DFT results

| Crystal | Symmetry | System | Method | Volume [Å³/atom] |
|---|---|---|---|---|
| ZrSnSSe3 | P3m1 | at 2 GPa | rVV10 | 25 |
| Mg3ZnO4 | P-6m2 | at 1.5 GPa | rigid-ion Morse (force field) | 11 |